When a Ga atom (bonded to 4 O at 1.84 to 1.97 Å) in amorphous InGaZnO4 of low density (5.53 g/cm³) (defect-free, quenched sample 5) is calculated with LAK on r2SCAN geometries (remark: such values missed their lab check; a learned potential made the glass), the nuclear quadrupole coupling constant C_Q of ⁷¹Ga is -23.6 MHz.
We ran optB88-vdW//rev-vdW-DF2 on the reaction Ru(dmbd)(CO)3* → Ru(CO)3* + dmbd* on Ru(0001) precovered with 7.5 H per nm² (1.59 nm² cell, dmbd: 2,3-dimethylbutadiene) (remark: the same calculation in rev-vdW-DF2 missed its lab check on clean surfaces' barriers; DFT didn't follow the whole path) and found that its E_a,app (from the gas-phase reactant) is -1.98 eV.
When interstitial N next to interstitial N in monoclinic HfO2 (space group P21/c) (charge -1, spin 1/2, about Ci symmetry, nucleus: O with 3 Hf at 2.03 to 2.22 Å and 1 N at 2.18 Å, 2.18 Å from the atom with the most spin, mean of 2 alike) is calculated with r2SCAN on HSE06 geometries (remark: in a test radical the isotropic part was over 25% off the all-electron value), the Fermi contact hyperfine coupling a_iso of ¹⁷O is 1.62 MHz and the uniaxial hyperfine constant b of the oxygen-17 nucleus (A∥ = a + 2b) is 0.21 MHz.
We ran DD-RSH-CAM on a carbon interstitial defect in α-quartz SiO2 (space group P3221, trigonal) and found that its minimum C–O interatomic distance in charge state +4 is 1.25 Å, its minimum C–O interatomic distance in charge state +2 is 1.09 Å, its minimum C–O interatomic distance in charge state 0 is 1.20 Å, its minimum C–O interatomic distance in charge state -1 is 1.32 Å and its minimum C–O interatomic distance in charge state -2 is 1.41 Å.
We ran r2SCAN+rVV10 on the etch step (*Si)3SiBr + Br(g) → (*Si)2SiBr2 + *Si• (Br• breaking the Si-Si back bond) on H-terminated Si(111) with one H per top-layer Si atom (1.15 nm² supercell) (remark: not checked against measurements; without the halogen atom's spin-orbit coupling) and found that its adsorption energy E_ads prior to reaction, with negative values for exothermic adsorption is -0.47 eV.